1. slab model of the tetragonal ZrO$_2$ (112) surface (P42/nmc, free-standing, 16 cation layers), indices based on a 3.6 × 3.6 × 5.2 Å unit cell, bare surfaces: LDA on r2SCAN+rVV10 geometries (remark: not checked against measurements; it may have no barrier to the lower form; only metastable) surface formation energy (mean of both faces) 1.84 J/m^2, ΔE$_{tot}$ w.r.t. the bulk P21/c phase 319.6 meV per cation, magnitude of the vacuum-level step across the film 0.00 eV
2. a free-standing (010) film of 4 cation layers cut from polar orthorhombic (Pca21) Hf0.5Zr0.5O2, polar axis c, Hf and Zr in alternate planes, with 2 H2O taken up on each face per 27 Å² cell: r2SCAN+rVV10 (remark: this method missed its lab check) surface formation energy (mean of both faces, relative to the crystal and free H2O at 0 K) -0.14 J/m^2
3. a free-standing (112) film of 8 cation layers cut from tetragonal (P42/nmc) HfO2, indexed on a 3.6 × 3.6 × 5.2 Å cell, with 2 H2O taken up on each face per 36 Å² cell: LDA on r2SCAN+rVV10 geometries (remark: the same calculation in r2SCAN+rVV10 missed its lab check; it may have no barrier to the lower form; only metastable) surface formation energy (mean of both faces, relative to the crystal and free H2O at 0 K) 0.05 J/m^2
4. free-standing rock-salt (Fm-3m) AlN(100) slab with 8 cation layers, 2 adsorbed H$_2$O per face in a 2×2 cell (32 Å²): r2SCAN on r2SCAN+rVV10 geometries (remark: the same calculation in r2SCAN+rVV10 missed its lab check; it may have no barrier to the lower form; only metastable) surface formation energy (mean of both faces, relative to the crystal and free H2O at 0 K) -0.73 J/m^2, average adsorption energy E$_{ads}$ per H$_2$O molecule, referenced to the clean slab (negative if favourable) -2.303 eV
5. a free-standing (101) film of 6 cation layers cut from rutile (P42/mnm) GeO2, 2×1 cell, with 2 NH3 taken up on each face per 46 Å² cell: LDA on r2SCAN+rVV10 geometries (remark: not checked against measurements) surface formation energy (mean of both faces, relative to the crystal and free NH3 at 0 K) 0.43 J/m^2, ΔE vs. bulk rutile (P42/mnm) + free NH$_3$ at 0 K 104.7 meV per cation, average adsorption energy E$_{ads}$ per NH$_3$ molecule, referenced to the clean slab (negative if favourable) -2.182 eV
6. titanium mononitride(153) surface [Fm-3m, no. 225], stepped surface vicinal to Ti-ended (111), unreconstructed, PBEsol ground-state edge termination at mid-range μ, 3-fold coordinated Ti as least-coordinated atom, 1 more N atom per period than bulk and terraces: GGA-PBEsol (remark: not checked against measurements) surface formation energy (chemical potentials midway between the pure elements' limits) 2.91 J/m^2